Simulation summary

freestanding rutile-type TiO2 (P42/mnm) nanosheet with (110) faces and a thickness of 4 cation layers, 2×1 cell, with 4 H2O taken up on each face per 38 Å² cell by LDA on r2SCAN+rVV10 geometries (remark: not checked against measurements; these methods wrongly put other TiO2 phases below rutile) → energy relative to the bulk rutile (P42/mnm) phase and free H2O at 0 K -365.9 meV per cation